Relaxed structures from a DFT study of these cases:
- a Si vacancy with added 3 H near the interface of nitrided SiO2 on 4H-SiC(11-20)
- a Si vacancy near the interface of nitrided SiO2 on 4H-SiC(11-20)

They can include metastable forms and reference structures, such as a clean host or a free molecule. Learned potentials proposed many of the starting structures, and made any amorphous part.

A periodic cell (C68H7N12O60Si106, charge +3, net moment 2 μB), relaxed in r2SCAN:
253
Lattice="10.6618 0 0 0 10.0772 0 0.2082 1.0451 27.3764" pbc="T T T"
Si 2.639 0.169 0.591
C 2.732 2.127 0.558
Si 0.957 2.877 0.627
Si 8.021 0.392 0.726
Si 9.959 5.384 0.675
Si 6.198 7.814 0.698
C 6.307 9.685 0.701
Si 6.278 2.848 0.775
N 0.882 4.639 0.849
Si 4.595 5.281 0.767
Si 0.939 7.84 0.762
N 7.863 2.143 0.907
N 6.219 4.601 0.893
N 4.627 7.033 0.904
N 10.015 7.133 0.898
N 1.011 9.602 0.851
C 0.05 2.124 2.131
C 8.941 4.663 2.121
C 7.208 7.168 2.145
C 3.623 9.655 2.128
Si 0.08 0.236 2.163
Si 5.38 0.26 2.193
C 5.355 2.142 2.244
Si 3.59 2.74 2.193
Si 8.921 2.773 2.166
C 3.589 4.637 2.216
Si 1.827 5.269 2.192
Si 7.172 5.281 2.186
C 1.879 7.15 2.216
Si 3.649 7.749 2.199
Si 8.983 7.795 2.17
C 8.967 9.695 2.161
Si 2.724 0.214 3.701
Si 8.074 0.244 3.726
C 2.701 2.113 3.729
Si 0.927 2.748 3.711
C 0.941 4.64 3.746
Si 4.501 5.27 3.749
Si 9.829 5.278 3.712
C 9.836 7.178 3.747
Si 0.962 7.789 3.742
Si 6.303 7.794 3.717
C 0.944 9.681 3.742
C 6.291 9.685 3.732
C 8.07 2.145 3.75
Si 6.279 2.763 3.753
C 6.291 4.655 3.757
C 4.522 7.17 3.766
Si 0.065 0.234 5.271
Si 5.397 0.235 5.263
C 0.057 2.128 5.278
C 5.387 2.128 5.292
Si 3.607 2.747 5.264
Si 8.947 2.756 5.275
C 3.611 4.636 5.292
C 8.946 4.644 5.272
Si 1.835 5.268 5.27
Si 7.172 5.277 5.274
C 1.848 7.165 5.287
C 7.182 7.171 5.272
Si 3.625 7.792 5.278
Si 8.956 7.794 5.269
C 3.618 9.681 5.272
C 8.95 9.682 5.283
C 2.723 2.129 6.83
C 8.053 2.128 6.831
Si 0.948 2.752 6.803
Si 6.277 2.752 6.811
C 0.951 4.639 6.826
C 6.281 4.641 6.827
Si 4.506 5.273 6.811
Si 9.84 5.272 6.796
C 4.513 7.169 6.833
C 9.847 7.166 6.818
Si 0.961 7.79 6.806
Si 6.287 7.794 6.791
C 0.951 9.679 6.834
C 6.279 9.681 6.823
Si 2.726 10.313 6.804
Si 8.056 10.313 6.805
Si 8.942 2.748 8.347
Si 1.844 5.271 8.34
Si 7.175 5.277 8.335
C 7.175 7.171 8.336
Si 8.955 7.784 8.328
Si 5.389 10.304 8.346
C 5.387 2.124 8.37
C 10.718 2.125 8.365
Si 3.612 2.758 8.355
C 3.62 4.645 8.372
C 8.947 4.635 8.357
C 1.861 7.166 8.358
Si 3.633 7.797 8.353
C 3.609 9.687 8.38
C 8.944 9.674 8.369
Si 10.717 10.311 8.354
C 2.715 2.148 9.935
C 8.04 2.113 9.912
Si 0.933 2.747 9.889
Si 6.271 2.764 9.875
C 0.955 4.633 9.9
C 6.284 4.651 9.9
Si 4.513 5.282 9.885
Si 9.843 5.258 9.868
C 4.542 7.178 9.933
C 9.866 7.154 9.872
Si 0.966 7.788 9.862
Si 6.325 7.763 9.883
C 0.935 9.678 9.933
C 6.28 9.655 9.923
Si 2.706 10.331 9.897
Si 8.045 10.3 9.882
N 7.317 7.064 11.207
C 5.382 2.166 11.442
Si 8.913 2.716 11.434
C 8.934 4.607 11.439
Si 1.852 5.267 11.404
Si 7.193 5.316 11.379
C 1.85 7.174 11.419
Si 8.939 7.729 11.36
Si 3.621 7.834 11.415
Si 5.358 10.336 11.394
C 10.695 2.103 11.453
Si 3.597 2.791 11.459
C 3.651 4.694 11.468
C 8.905 9.622 11.466
C 3.579 9.721 11.476
Si 10.693 10.287 11.46
Si 9.865 5.214 12.922
C 9.845 7.11 12.913
Si 0.958 7.766 12.938
Si 7.962 10.221 12.941
C 7.976 2.063 13.046
Si 0.885 2.701 13.001
Si 6.255 2.831 12.957
C 0.951 4.604 12.963
C 6.331 4.761 13.017
Si 4.551 5.39 12.98
C 6.149 9.624 13.025
Si 2.678 10.356 13.012
C 2.67 2.166 13.087
C 4.594 7.349 13.053
C 0.921 9.648 13.092
C 5.815 8.185 13.212
N 1.969 7.112 14.238
N 10.556 1.947 14.333
N 5.226 2.235 14.284
N 3.534 4.734 14.339
Si 5.237 10.563 14.348
Si 1.868 5.365 14.375
Si 8.867 7.503 14.416
Si 3.498 7.875 14.434
N 8.914 9.453 14.419
Si 8.987 2.712 14.502
Si 3.635 2.962 14.499
Si 7.374 5.44 14.457
C 9.059 4.585 14.556
C 3.606 9.722 14.599
Si 10.649 10.295 14.576
H 8.442 9.699 15.293
H 3.046 10.113 15.456
H 6.892 1.272 15.654
O 0.988 5.099 15.734
O 9.733 7.025 15.739
O 6.415 10.482 15.678
H 8.368 2.194 15.78
O 6.516 5.132 15.811
H 3.953 6.103 15.823
Si 10.047 5.408 15.95
O 4.087 7.096 15.908
O 3.191 2.617 16.046
O 0.399 9.88 16.102
O 4.225 4.761 17.112
Si 5.838 5.063 17.258
O 5.037 9.052 17.29
Si 6.308 10.011 17.318
O 9.572 4.993 17.423
Si 3.329 3.427 17.469
Si 4.596 7.521 17.509
O 7.703 9.337 17.616
Si 0.532 10.021 17.749
O 5.851 6.584 17.836
O 6.21 1.344 17.977
O 0.43 1.51 18.076
O 1.886 3.671 18.1
O 6.488 3.942 18.188
O 1.953 9.456 18.277
O 3.347 7.324 18.453
O 4.199 2.691 18.62
O 10.04 9.213 18.553
Si 5.793 2.633 18.858
Si 0.95 2.706 19.038
Si 9.879 5.04 19.026
Si 8.512 9.318 19.069
O 0.429 6.081 19.319
Si 2.722 8.532 19.379
O 10.317 3.554 19.482
O 7.863 8.054 19.81
O 8.592 5.535 19.873
O 8.232 10.662 19.914
O 4.033 9.253 19.989
O 1.821 2.153 20.257
O 6.333 2.437 20.328
O 1.768 7.948 20.523
Si 0.645 6.808 20.77
Si 8.413 6.881 20.794
Si 7.22 1.25 21.026
O 9.882 7.441 21.215
O 6.155 10.166 21.415
Si 4.58 9.755 21.459
O 3.732 1.006 21.736
Si 2.347 1.823 21.75
O 1.026 5.721 21.892
O 7.441 6.623 22.028
O 8.1 1.958 22.163
O 1.177 0.958 22.454
O 4.321 8.56 22.497
O 2.678 3.146 22.615
O 9.704 4.117 22.652
O 7.022 4.215 22.937
Si 8.354 3.291 23.084
Si 0.196 5.16 23.185
Si 6.835 5.787 23.311
O 5.301 6.299 23.554
Si 4.945 7.878 23.838
O 10.186 6.376 23.97
O 6.396 8.54 24.029
Si 1.018 10.839 24.064
Si 2.342 3.385 24.19
O 1.251 4.56 24.231
O 10.128 10.723 24.416
O 1.914 9.588 24.509
O 8.606 2.803 24.605
O 7.7 5.985 24.666
O 1.644 2.063 24.797
O 8.884 8.269 25.036
O 7.558 10.536 25.002
O 3.631 3.723 25.079
Si 9.104 6.673 25.119
O 4.007 8.229 25.113
Si 8.901 1.329 25.203
Si 7.428 8.945 25.185
Si 2.85 9.174 25.762
Si 4.06 3.984 26.613
O 9.543 6.125 26.575
O 6.895 8.4 26.604
O 3.396 10.49 26.607
O 9.182 1.29 26.786
O 5.61 3.464 26.827
H 0.415 3.608 26.773
O 4.121 5.613 26.837
O 1.891 8.366 26.785
H 5.977 11.083 27.188

A periodic cell (C68H7N12O60Si106, charge +3, net moment 2 μB), relaxed in r2SCAN:
253
Lattice="10.6618 0 0 0 10.0772 0 0.2082 1.0451 27.3764" pbc="T T T"
Si 2.634 0.17 0.591
C 2.725 2.128 0.559
Si 0.95 2.877 0.627
Si 8.015 0.393 0.722
Si 9.952 5.384 0.672
Si 6.19 7.814 0.698
C 6.302 9.686 0.698
Si 6.272 2.849 0.771
N 0.875 4.639 0.847
Si 4.589 5.282 0.767
Si 0.934 7.84 0.762
N 1.006 9.602 0.85
N 7.857 2.144 0.905
N 6.214 4.601 0.891
N 4.621 7.033 0.906
N 10.01 7.133 0.896
C 0.044 2.123 2.131
C 8.936 4.662 2.119
C 7.204 7.167 2.142
C 3.619 9.655 2.126
Si 0.075 0.235 2.161
Si 5.375 0.26 2.191
C 5.35 2.142 2.241
Si 3.586 2.74 2.192
Si 8.916 2.772 2.164
C 3.584 4.636 2.215
Si 1.822 5.269 2.189
Si 7.168 5.28 2.183
C 1.874 7.149 2.216
Si 3.643 7.749 2.199
Si 8.979 7.795 2.168
C 8.963 9.695 2.157
Si 2.72 0.213 3.699
Si 8.07 0.242 3.722
C 2.698 2.112 3.727
C 8.067 2.144 3.748
Si 0.923 2.746 3.709
Si 6.275 2.761 3.749
C 0.938 4.638 3.744
Si 4.498 5.269 3.747
Si 9.825 5.277 3.71
C 9.832 7.177 3.744
Si 0.958 7.788 3.74
Si 6.3 7.792 3.715
C 0.941 9.68 3.74
C 6.288 9.684 3.728
C 6.287 4.654 3.753
C 4.519 7.169 3.765
Si 0.062 0.233 5.269
Si 5.395 0.233 5.258
C 0.055 2.126 5.277
C 5.384 2.127 5.289
Si 3.605 2.745 5.261
Si 8.944 2.754 5.273
C 3.609 4.634 5.289
C 8.944 4.642 5.271
Si 1.832 5.266 5.267
Si 7.17 5.276 5.269
C 1.846 7.163 5.286
C 7.18 7.169 5.268
Si 3.622 7.791 5.277
Si 8.953 7.792 5.266
C 3.616 9.679 5.268
C 8.948 9.68 5.279
C 2.722 2.126 6.826
C 8.052 2.126 6.829
Si 0.946 2.749 6.801
Si 6.276 2.749 6.807
C 0.949 4.636 6.824
C 6.28 4.638 6.822
Si 4.505 5.27 6.806
Si 9.839 5.27 6.795
C 4.512 7.167 6.832
C 9.846 7.163 6.816
Si 0.96 7.788 6.804
Si 6.286 7.792 6.787
C 0.95 9.676 6.831
C 6.278 9.678 6.815
Si 2.724 10.31 6.801
Si 8.054 10.31 6.801
Si 8.942 2.744 8.346
Si 3.613 2.753 8.349
Si 1.845 5.268 8.337
Si 7.175 5.274 8.327
C 7.175 7.167 8.332
Si 8.954 7.781 8.325
Si 5.39 10.3 8.338
C 5.387 2.12 8.365
C 10.718 2.122 8.362
C 3.62 4.642 8.365
C 8.947 4.632 8.356
C 1.862 7.163 8.357
Si 3.632 7.795 8.351
C 3.609 9.683 8.373
C 8.943 9.671 8.364
Si 10.716 10.307 8.351
C 2.716 2.143 9.927
C 8.043 2.11 9.911
Si 0.934 2.74 9.886
Si 6.272 2.756 9.872
C 0.956 4.627 9.898
C 6.285 4.645 9.891
Si 4.514 5.28 9.873
Si 9.847 5.255 9.867
C 4.542 7.174 9.937
C 9.869 7.15 9.871
Si 0.966 7.786 9.86
Si 6.326 7.763 9.878
C 0.936 9.674 9.929
C 6.279 9.653 9.908
Si 2.706 10.326 9.891
Si 8.045 10.297 9.877
N 7.325 7.054 11.196
C 10.699 2.098 11.45
C 5.384 2.162 11.436
Si 8.916 2.706 11.439
Si 3.6 2.781 11.449
C 8.944 4.602 11.444
Si 1.849 5.263 11.4
Si 7.204 5.308 11.357
C 1.847 7.169 11.421
Si 8.942 7.73 11.356
Si 3.617 7.836 11.418
Si 5.359 10.329 11.385
C 3.646 4.687 11.452
C 8.909 9.619 11.459
C 3.576 9.717 11.466
Si 10.695 10.28 11.458
Si 9.869 5.212 12.932
Si 4.553 5.398 12.932
C 9.845 7.108 12.923
Si 0.968 7.765 12.944
Si 7.955 10.216 12.933
C 7.988 2.057 13.043
Si 0.887 2.689 13
Si 6.26 2.797 12.964
C 0.962 4.597 12.978
C 6.334 4.754 12.995
C 6.149 9.621 12.976
Si 2.692 10.351 13.012
C 2.671 2.16 13.069
C 4.601 7.347 13.071
C 0.924 9.643 13.093
C 5.826 8.184 13.159
N 1.991 7.1 14.241
N 10.567 1.946 14.329
N 5.242 2.213 14.291
N 3.603 4.714 14.337
Si 1.9 5.357 14.381
Si 7.402 5.481 14.372
Si 8.899 7.542 14.43
N 8.907 9.448 14.416
Si 5.321 10.521 14.402
Si 8.978 2.68 14.533
Si 3.655 2.916 14.469
Si 3.504 7.905 14.45
C 9.036 4.578 14.588
C 3.616 9.74 14.57
Si 10.65 10.295 14.579
H 5.314 4.909 15.206
H 8.378 9.736 15.248
H 3.068 10.121 15.441
O 6.399 10.167 15.568
O 1.005 5.101 15.738
O 6.178 5.109 15.684
H 8.414 2.168 15.806
O 9.735 7.024 15.751
O 3.183 2.647 16.022
Si 10.059 5.406 15.962
O 3.986 7.272 16.054
O 0.39 9.867 16.103
H 3.647 6.351 16.188
O 4.125 4.833 17.188
Si 6.406 10.104 17.165
Si 5.716 5.149 17.341
O 9.595 4.987 17.438
Si 3.318 3.4 17.465
O 5.084 9.232 17.54
Si 4.654 7.713 17.617
O 7.746 9.365 17.593
O 6.409 1.503 17.733
O 5.896 6.685 17.752
Si 0.526 9.969 17.753
O 0.446 1.452 18.117
O 1.89 3.618 18.123
O 6.484 4.059 18.176
O 1.947 9.37 18.247
O 4.277 2.649 18.526
O 3.486 7.365 18.624
O 10.051 9.157 18.569
Si 5.881 2.632 18.736
Si 9.897 5.011 19.046
Si 8.507 9.289 19.046
Si 0.96 2.655 19.067
O 0.446 6.05 19.348
Si 2.708 8.566 19.445
O 10.33 3.519 19.495
O 7.849 8.014 19.77
O 8.6 5.502 19.881
O 8.251 10.614 19.93
O 3.909 9.422 20.077
O 6.383 2.408 20.213
O 1.869 2.127 20.272
O 1.74 7.953 20.559
Si 0.633 6.8 20.794
Si 8.399 6.863 20.78
Si 7.231 1.245 20.996
O 9.861 7.425 21.214
O 6.14 10.201 21.42
Si 4.559 9.832 21.522
Si 2.35 1.853 21.794
O 3.768 1.097 21.902
O 1.02 5.727 21.926
O 7.417 6.617 22.01
O 8.086 1.982 22.134
O 1.176 0.965 22.463
O 4.313 8.59 22.508
O 2.596 3.213 22.626
O 9.685 4.133 22.659
O 7 4.221 22.937
Si 8.334 3.3 23.075
Si 10.836 5.17 23.209
Si 6.817 5.795 23.305
O 5.283 6.31 23.546
Si 4.936 7.889 23.838
O 10.162 6.399 23.969
O 6.391 8.542 24.026
Si 1.005 10.843 24.071
Si 2.299 3.409 24.215
O 1.199 4.574 24.289
O 10.112 10.727 24.409
O 1.898 9.591 24.517
O 8.585 2.804 24.594
O 7.682 5.999 24.66
O 1.626 2.067 24.808
O 7.54 10.542 25.004
O 3.606 3.736 25.082
Si 9.084 6.684 25.123
O 4.001 8.235 25.116
O 8.873 8.281 25.051
Si 8.886 1.334 25.198
Si 7.414 8.952 25.187
Si 2.843 9.177 25.764
Si 4.05 3.988 26.614
O 9.527 6.127 26.575
O 6.875 8.401 26.601
O 3.39 10.494 26.606
O 9.174 1.295 26.78
O 5.601 3.467 26.823
H 0.406 3.605 26.777
O 4.114 5.617 26.837
O 1.888 8.365 26.788
H 5.971 11.083 27.185

A periodic cell (C68H7N12O60Si106, charge +2, net moment 1 μB), relaxed in r2SCAN:
253
Lattice="10.6618 0 0 0 10.0772 0 0.2082 1.0451 27.3764" pbc="T T T"
Si 2.631 0.169 0.59
C 2.723 2.128 0.556
Si 0.948 2.88 0.626
Si 8.012 0.396 0.725
Si 9.95 5.386 0.676
Si 6.193 7.815 0.702
C 6.299 9.688 0.699
Si 6.269 2.852 0.776
N 0.873 4.641 0.85
Si 4.586 5.284 0.767
Si 0.93 7.841 0.765
N 1.002 9.604 0.848
N 7.853 2.147 0.907
N 6.21 4.604 0.894
N 4.62 7.036 0.902
N 10.005 7.135 0.899
C 0.04 2.127 2.129
C 8.931 4.666 2.121
C 7.199 7.171 2.15
C 3.614 9.658 2.125
Si 0.071 0.238 2.163
Si 5.371 0.263 2.192
C 5.346 2.145 2.242
Si 3.581 2.743 2.192
Si 8.911 2.776 2.168
C 3.58 4.64 2.214
Si 1.817 5.272 2.193
Si 7.162 5.284 2.189
C 1.87 7.153 2.217
Si 3.64 7.752 2.198
Si 8.974 7.798 2.174
C 8.958 9.699 2.159
Si 2.715 0.218 3.7
Si 8.065 0.247 3.728
C 2.691 2.117 3.724
C 8.061 2.149 3.749
Si 0.916 2.751 3.711
C 0.931 4.643 3.745
Si 4.491 5.273 3.75
Si 9.818 5.282 3.716
C 9.825 7.182 3.749
Si 0.952 7.793 3.744
Si 6.292 7.798 3.722
C 0.934 9.685 3.739
C 6.282 9.689 3.728
Si 6.269 2.766 3.753
C 6.281 4.66 3.757
C 4.512 7.174 3.762
Si 0.055 0.239 5.272
Si 5.388 0.239 5.261
C 0.047 2.132 5.274
C 5.378 2.133 5.288
Si 3.596 2.75 5.262
Si 8.936 2.761 5.279
C 3.6 4.64 5.287
C 8.935 4.65 5.274
Si 1.822 5.272 5.272
Si 7.16 5.282 5.28
C 1.835 7.169 5.286
C 7.17 7.176 5.275
Si 3.613 7.796 5.275
Si 8.943 7.799 5.276
C 3.609 9.685 5.264
C 8.94 9.687 5.282
C 2.713 2.132 6.82
C 8.044 2.135 6.831
Si 0.937 2.757 6.803
Si 6.267 2.76 6.811
C 0.937 4.644 6.822
C 6.27 4.649 6.828
Si 4.493 5.276 6.811
Si 9.826 5.279 6.805
C 4.497 7.172 6.823
C 9.829 7.173 6.824
Si 0.943 7.796 6.807
Si 6.271 7.798 6.797
C 0.942 9.684 6.829
C 6.272 9.685 6.816
Si 2.717 10.317 6.8
Si 8.049 10.319 6.81
Si 3.602 2.76 8.349
Si 1.827 5.277 8.343
C 1.834 7.172 8.349
C 7.163 7.174 8.345
Si 3.608 7.798 8.342
Si 8.938 7.793 8.345
Si 5.381 10.32 8.336
C 5.377 2.133 8.356
C 10.71 2.132 8.36
Si 8.935 2.757 8.354
C 3.604 4.648 8.36
C 8.934 4.645 8.362
Si 7.159 5.279 8.351
C 3.605 9.688 8.361
C 8.94 9.682 8.37
Si 10.715 10.318 8.357
C 2.708 2.136 9.913
C 8.042 2.13 9.917
Si 0.933 2.756 9.885
Si 6.263 2.763 9.872
C 0.937 4.642 9.895
C 6.269 4.641 9.901
Si 4.497 5.278 9.881
Si 9.823 5.27 9.887
C 4.503 7.177 9.891
C 9.839 7.167 9.891
Si 0.952 7.795 9.868
Si 6.268 7.804 9.876
C 0.943 9.684 9.925
C 6.274 9.689 9.893
Si 2.715 10.323 9.889
Si 8.05 10.316 9.889
C 7.262 7.109 11.278
C 10.712 2.127 11.447
C 5.374 2.165 11.422
Si 8.932 2.746 11.44
Si 3.586 2.772 11.441
C 3.619 4.653 11.43
Si 1.837 5.269 11.409
Si 7.152 5.267 11.432
C 1.841 7.179 11.399
Si 3.627 7.812 11.407
Si 8.975 7.791 11.427
Si 5.373 10.334 11.387
C 8.931 4.627 11.456
C 3.598 9.705 11.458
C 8.955 9.679 11.467
Si 10.732 10.316 11.463
Si 8.052 10.309 12.942
Si 0.909 2.734 12.992
Si 6.241 2.793 12.959
C 0.944 4.63 12.976
C 6.276 4.68 13.033
Si 4.481 5.284 12.98
Si 9.854 5.259 12.954
C 4.38 7.141 12.979
C 9.908 7.163 12.957
Si 1.019 7.778 12.955
C 6.264 9.905 12.974
Si 2.715 10.345 13
C 2.676 2.147 13.058
C 8.021 2.127 13.052
C 0.957 9.668 13.093
H 6.703 7.516 13.922
N 2.025 7.11 14.239
N 10.597 2.002 14.334
N 5.22 2.205 14.284
N 3.503 4.638 14.318
Si 5.27 10.543 14.345
Si 1.901 5.365 14.408
N 9.001 9.557 14.435
Si 9.024 2.766 14.52
Si 3.621 2.91 14.499
Si 7.25 5.309 14.521
N 7.41 7.055 14.49
Si 9.006 7.682 14.455
Si 3.604 7.827 14.487
C 3.655 9.699 14.535
C 9.027 4.643 14.569
Si 10.72 10.359 14.585
H 8.509 9.808 15.299
H 3.125 10.062 15.425
H 6.832 1.306 15.671
O 0.97 5.109 15.737
O 6.435 10.479 15.683
H 8.422 2.223 15.787
O 6.483 4.784 15.849
O 9.77 7.074 15.761
O 4.2 7.247 15.87
O 3.158 2.532 16.032
Si 10.039 5.446 15.953
O 0.453 9.904 16.104
O 4.163 4.687 17.157
Si 5.755 5.012 17.262
Si 6.369 10.033 17.338
O 9.56 5.012 17.425
Si 4.631 7.529 17.393
O 5.111 9.092 17.438
Si 3.318 3.343 17.459
O 7.783 9.37 17.599
O 5.873 6.555 17.728
Si 0.567 9.991 17.758
O 6.352 1.408 17.938
O 0.4 1.465 18.119
O 1.877 3.602 18.099
O 6.395 3.997 18.334
O 1.992 9.447 18.276
O 3.427 7.325 18.428
O 4.186 2.535 18.578
O 10.088 9.162 18.566
Si 5.777 2.606 18.865
Si 0.94 2.672 19.048
Si 9.88 5.02 19.021
Si 8.553 9.296 19.059
O 0.441 6.047 19.314
Si 2.78 8.496 19.348
O 10.309 3.532 19.479
O 7.888 8.029 19.787
O 8.611 5.508 19.901
O 8.252 10.616 19.945
O 4.033 9.258 20.023
O 1.816 2.136 20.276
O 6.283 2.35 20.345
O 1.808 7.908 20.49
Si 0.67 6.792 20.748
Si 8.435 6.872 20.785
Si 7.217 1.203 21.032
O 9.908 7.43 21.205
Si 4.582 9.741 21.479
O 6.169 10.118 21.466
O 3.746 0.999 21.783
Si 2.356 1.806 21.758
O 1.038 5.713 21.892
O 7.466 6.632 22.035
O 8.096 1.944 22.159
O 1.182 0.946 22.468
O 4.304 8.551 22.524
O 2.673 3.137 22.621
O 9.71 4.105 22.648
O 7.03 4.214 22.926
Si 8.354 3.28 23.067
Si 0.2 5.153 23.174
Si 6.847 5.787 23.299
O 5.31 6.29 23.554
Si 4.942 7.864 23.848
O 10.188 6.366 23.967
O 6.39 8.529 24.048
Si 1.022 10.831 24.072
Si 2.335 3.379 24.191
O 1.242 4.55 24.235
O 10.133 10.715 24.43
O 1.914 9.578 24.52
O 8.602 2.796 24.595
O 7.701 5.976 24.666
O 1.646 2.055 24.81
O 8.886 8.26 25.036
O 7.56 10.527 25.005
O 3.624 3.723 25.08
Si 9.105 6.663 25.113
O 4.007 8.21 25.131
Si 8.899 1.328 25.2
Si 7.431 8.936 25.191
Si 2.851 9.162 25.769
Si 4.051 3.986 26.612
O 9.541 6.123 26.575
O 6.907 8.398 26.615
O 3.393 10.483 26.612
O 9.175 1.298 26.786
O 5.602 3.467 26.827
H 0.408 3.612 26.772
O 4.114 5.615 26.836
O 1.885 8.361 26.793
H 5.97 11.082 27.184
